Within DFT-r2SCAN, Pd9V2Ti in #123 is found to have a field gradient Vzz (Ti) of -0.44 ×10²¹ V/m², a field gradient's asymmetry (Ti) of 0.00, a quadrupole coupling size (Ti) of 2.60 MHz, a highest NQR line (Ti) of 0.557 MHz, a field gradient Vzz (V) of -0.23 ×10²¹ V/m² and a field gradient's asymmetry (V) of 0.00.

Within r2SCAN+U+rVV10, Sn2CoBr6 in #15 is found to have a field gradient Vzz (Co) of -1.80 ×10²¹ V/m², a field gradient's asymmetry (Co) of 0.59, a quadrupole coupling size (Co) of 18.3 MHz, a highest NQR line (Co) of 3.77 MHz, a field gradient Vzz (Sn) of -8.61 ×10²¹ V/m² and a field gradient's asymmetry (Sn) of 0.08.

Within DFT-r2SCAN, SrEuAg2S2F2 in P4mm is found to have a field gradient Vzz (Ag) of -1.54 ×10²¹ V/m², a field gradient's asymmetry (Ag) of 0.39, a field gradient Vzz (Sr) of 1.96 ×10²¹ V/m², a field gradient's asymmetry (Sr) of 0.00, a quadrupole coupling size (Sr) of 14.5 MHz and a highest NQR line (Sr) of 2.41 MHz.

Within r2SCAN+rVV10, K2LiAsBr6 in R-3 is found to have a field gradient Vzz (Br) of 30.9 ×10²¹ V/m², a field gradient's asymmetry (Br) of 0.01, a quadrupole coupling size (Br) of 230 MHz and a highest NQR line (Br) of 115 MHz.